Task: estimate the r2SCAN result for V-doped Si (Fd-3m, 3.9×10²⁰ cm⁻³, 0.781 at.% substitutional V) (without spin-orbit coupling, periodic arrangement of neutral dopant atoms, undoped bulk r2SCAN cell dimensions) (remark: not checked against measurements; its carriers are neither clearly free nor bound).
Answer: shift on doping of the lowest level into which the valence band edge splits (minority spin) -0.354 eV, spectral weight of the lowest level into which the valence band edge splits (minority spin) 10 %, shift on doping of the second-lowest level into which the valence band edge splits (minority spin) 0.034 eV and spectral weight of the second-lowest level into which the valence band edge splits (minority spin) 87 %

Q: What does TASK on r²SCAN geometries give for P-4m2 GaAlAs$_{2}$ with 3.4×10²⁰ Cd atoms/cm³ occupying 3.12% of the Ga positions (ordered alloy, periodic dopants in charge state q = 0, undoped lattice parameters from r2SCAN, w/o SOC) (remark: not checked against measurements)?
A: The shift on doping of the lowest level into which the valence band edge splits is -0.304 eV, the spectral weight of the lowest level into which the valence band edge splits is 13 %, the shift on doping of the second-lowest level into which the valence band edge splits is 0.093 eV and the spectral weight of the second-lowest level into which the valence band edge splits is 86 %.

Task: estimate the LAK on r²SCAN geometries result for Zn$_{2}$SnO$_{4}$ (P$_{4122}$):Ga_Zn 12.5%, 3.1×10²¹ cm⁻³ (neutral impurity under periodic boundary conditions, site surrounded by 6 O, site-symmetry group 2, cell held at the undoped r2SCAN lattice, without spin-orbit coupling) (remark: not checked against measurements; another form is close in energy, and other methods may prefer it; the valence band edge is ill-defined).
Answer: shift on doping of the lowest level into which the valence band edge splits -1.135 eV, spectral weight of the lowest level into which the valence band edge splits 11 %, shift on doping of the second-lowest level into which the valence band edge splits -0.094 eV, spectral weight of the second-lowest level into which the valence band edge splits 49 %, shift on doping of the third-lowest level into which the valence band edge splits 0.055 eV and spectral weight of the third-lowest level into which the valence band edge splits 26 %

Task: estimate the TASK on r²SCAN geometries result for Cl-doped wurtzite CdSe (P6₃mc) with Cl on 1.39% of the Se sites (2.4×10²⁰ cm⁻³) (periodically repeated neutral impurity, at the pure host's r2SCAN+rVV10 lattice constants, SOC not included) (remark: not checked against measurements).
Answer: shift on doping of the lowest level into which the valence band edge splits -0.264 eV, spectral weight of the lowest level into which the valence band edge splits 8 %, shift on doping of the second-lowest level into which the valence band edge splits -0.002 eV and spectral weight of the second-lowest level into which the valence band edge splits 90 %

Task: estimate the TASK on r²SCAN geometries result for the F-43m phase of AlP with Ge-for-P substitution at 6.25% of the P positions (doping level 1.5×10²¹ cm⁻³) (without spin-orbit coupling, periodic arrangement of neutral dopant atoms, undoped bulk r2SCAN cell dimensions) (remark: not checked against measurements; its carriers are neither clearly free nor bound; the valence band edge is ill-defined).
Answer: shift on doping of the lowest level into which the valence band edge splits -0.391 eV, spectral weight of the lowest level into which the valence band edge splits 36 %, shift on doping of the second-lowest level into which the valence band edge splits 0.503 eV and spectral weight of the second-lowest level into which the valence band edge splits 63 %

Task: estimate the LAK on r²SCAN geometries result for indium-doped Zn$_{2}$SnO$_{4}$ (P$_{4122}$) (In on 3.12% of Zn sites, 7.7 × 10²⁰ In atoms per cm³) (neutral impurity under periodic boundary conditions, site surrounded by 6 O, site-symmetry group 2, cell held at the undoped r2SCAN lattice, without spin-orbit coupling) (remark: not checked against measurements; another form is close in energy, and other methods may prefer it).
Answer: shift on doping of the lowest level into which the valence band edge splits -0.225 eV, spectral weight of the lowest level into which the valence band edge splits 8 %, shift on doping of the second-lowest level into which the valence band edge splits -0.005 eV and spectral weight of the second-lowest level into which the valence band edge splits 87 %

Q: What does HSE06 on r²SCAN geometries give for tungsten-doped c-SrTiO$_{3}$ (Pm-3m) (W on 12.5% of Ti sites, 2.1×10²¹ W atoms per cm³) (without spin-orbit coupling, periodic arrangement of neutral dopant atoms, undoped bulk r2SCAN cell dimensions) (remark: not checked against measurements)?
A: The shift on doping of the lowest level into which the valence band edge splits (minority spin) is -0.369 eV, the spectral weight of the lowest level into which the valence band edge splits (minority spin) is 27 %, the shift on doping of the second-lowest level into which the valence band edge splits (minority spin) is -0.170 eV and the spectral weight of the second-lowest level into which the valence band edge splits (minority spin) is 72 %.

Task: estimate the LAK on r²SCAN geometries result for Be-substituted 3C-SiC (F-43m) at a doping level of 3.0×10²¹ atoms/cm³ (6.25% of Si lattice positions) (regular array of uncharged dopant atoms, r2SCAN-optimized cell of the undoped host, site point group -43m, spin-orbit effects omitted) (remark: not checked against measurements; another form is close in energy, and other methods may prefer it).
Answer: shift on doping of the lowest level into which the valence band edge splits (minority spin) -0.590 eV, spectral weight of the lowest level into which the valence band edge splits (minority spin) 17 %, shift on doping of the second-lowest level into which the valence band edge splits (minority spin) 0.392 eV and spectral weight of the second-lowest level into which the valence band edge splits (minority spin) 82 %

Task: estimate the r2SCAN result for SiGe (F-43m) with Mn on 1.56% of the Ge sites (3.7×10²⁰ cm⁻³) (ordered alloy, periodic array of neutral dopants, at the undoped r2SCAN lattice, no spin-orbit coupling) (remark: not checked against measurements; its carriers are neither clearly free nor bound; the valence band edge is ill-defined).
Answer: shift on doping of the lowest level into which the valence band edge splits (majority spin) -0.190 eV, spectral weight of the lowest level into which the valence band edge splits (majority spin) 63 %, shift on doping of the second-lowest level into which the valence band edge splits (majority spin) 0.524 eV and spectral weight of the second-lowest level into which the valence band edge splits (majority spin) 35 %

Q: What does LAK on r²SCAN geometries give for the F-43m phase of BAs with O-for-As substitution at 3.12% of the As positions (doping level 1.1×10²¹ cm⁻³) (ordered neutral dopants, lattice constants fixed at pristine r2SCAN values, dopant site symmetry mm2, SOC neglected) (remark: not checked against measurements; another form is close in energy, and other methods may prefer it)?
A: The shift on doping of the lowest level into which the valence band edge splits (majority spin) is -0.294 eV, the spectral weight of the lowest level into which the valence band edge splits (majority spin) is 9 %, the shift on doping of the second-lowest level into which the valence band edge splits (majority spin) is -0.182 eV, the spectral weight of the second-lowest level into which the valence band edge splits (majority spin) is 51 %, the shift on doping of the third-lowest level into which the valence band edge splits (majority spin) is 0.178 eV and the spectral weight of the third-lowest level into which the valence band edge splits (majority spin) is 22 %.

Task: estimate the LAK on r²SCAN geometries result for hexagonal SiC (4H, P6₃mc) with 1.3×10²¹ S atoms/cm³ occupying 2.78% of the Si positions (periodic dopant array (neutral), hexagonal site, first shell 4 C, lattice not relaxed for doping (undoped r2SCAN), Cs point group at the site, without SOC) (remark: not checked against measurements; another form is close in energy, and other methods may prefer it).
Answer: shift on doping of the lowest level into which the valence band edge splits -0.394 eV, spectral weight of the lowest level into which the valence band edge splits 11 %, shift on doping of the second-lowest level into which the valence band edge splits -0.037 eV, spectral weight of the second-lowest level into which the valence band edge splits 48 %, shift on doping of the third-lowest level into which the valence band edge splits 0.202 eV and spectral weight of the third-lowest level into which the valence band edge splits 30 %

Task: estimate the LAK on r²SCAN geometries result for germanium (space group Fd-3m) with a substitutional magnesium concentration of 1.4×10²¹ atoms/cm³ (3.12 at.%) (regularly spaced neutral dopants, constrained to the pristine r2SCAN cell, no SO coupling, CBM assigned to the L point) (remark: not checked against measurements).
Answer: shift on doping of the lowest level into which the valence band edge splits -0.828 eV, spectral weight of the lowest level into which the valence band edge splits 15 %, shift on doping of the second-lowest level into which the valence band edge splits 0.351 eV and spectral weight of the second-lowest level into which the valence band edge splits 82 %

Q: What does TASK on r²SCAN+rVV10 geometries give for substitutionally doped 2H-WSe$_{2}$ (P63/mmc, O on Se, site fraction 6.25%, N_O = 2.0×10²¹ cm⁻³) (neutral dopants periodically arranged in the layered bulk, cell fixed to the undoped r2SCAN+rVV10 one, spin-orbit interaction omitted) (remark: not checked against measurements)?
A: The shift on doping of the lowest level into which the valence band edge splits is -0.631 eV, the spectral weight of the lowest level into which the valence band edge splits is 10 %, the shift on doping of the second-lowest level into which the valence band edge splits is 0.182 eV and the spectral weight of the second-lowest level into which the valence band edge splits is 84 %.

Q: What does TASK on r²SCAN geometries give for P-4m2 InAlP$_{2}$ with 3.4×10²⁰ C atoms/cm³ occupying 3.12% of the In positions (ordered alloy, neutral dopant supercell, cell not relaxed after doping (undoped r2SCAN lattice), m site, no spin-orbit) (remark: not checked against measurements; another form is close in energy, and other methods may prefer it)?
A: The shift on doping of the lowest level into which the valence band edge splits (minority spin) is -0.121 eV, the spectral weight of the lowest level into which the valence band edge splits (minority spin) is 20 %, the shift on doping of the second-lowest level into which the valence band edge splits (minority spin) is 0.003 eV, the spectral weight of the second-lowest level into which the valence band edge splits (minority spin) is 47 %, the shift on doping of the third-lowest level into which the valence band edge splits (minority spin) is 0.140 eV and the spectral weight of the third-lowest level into which the valence band edge splits (minority spin) is 26 %.

Task: estimate the LAK on r²SCAN geometries result for Zn$_{2}$SnO$_{4}$ (P$_{4122}$):Mo_Zn 6.25%, 1.5×10²¹ cm⁻³ (neutral dopant in a periodic supercell, site coordinated by 6 O, undoped r2SCAN lattice parameters, without SOC) (remark: not checked against measurements).
Answer: shift on doping of the lowest level into which the valence band edge splits (majority spin) -0.444 eV, spectral weight of the lowest level into which the valence band edge splits (majority spin) 11 %, shift on doping of the second-lowest level into which the valence band edge splits (majority spin) -0.090 eV, spectral weight of the second-lowest level into which the valence band edge splits (majority spin) 42 %, shift on doping of the third-lowest level into which the valence band edge splits (majority spin) 0.013 eV and spectral weight of the third-lowest level into which the valence band edge splits (majority spin) 29 %

Q: What does LAK on r²SCAN geometries give for the F-43m phase of BAs with Zn-for-B substitution at 6.25% of the B positions (doping level 2.3×10²¹ cm⁻³) (without spin-orbit coupling, periodic arrangement of neutral dopant atoms, undoped bulk r2SCAN cell dimensions) (remark: not checked against measurements)?
A: The shift on doping of the lowest level into which the valence band edge splits is -1.244 eV, the spectral weight of the lowest level into which the valence band edge splits is 15 %, the shift on doping of the second-lowest level into which the valence band edge splits is 0.428 eV and the spectral weight of the second-lowest level into which the valence band edge splits is 80 %.